Calculated properties

In2TeSe, sheet
functional: LAK
remark: doubtful
CBM depth below vacuum: 3.93 eV

Sn2TeSSe2 (No. 10)
functional: PBE+D3(BJ)
average interlayer distance d: 6.046 angstrom